DFT results

With r2SCAN+rVV10, we obtain for HfK₄Te₄ (P4₂/nmc) a number of electrons in occupied 3p states per K atom of 6.0, an occupied K 3p band centre relative to the VBM of -13.57 eV, a number of electrons in occupied 5d states per Hf atom of 2.9, a number of electrons in occupied 5s states per Te atom of 1.8, an occupied Te 5s band centre relative to the VBM of -9.60 eV and a number of electrons in occupied 5p states per Te atom of 4.9.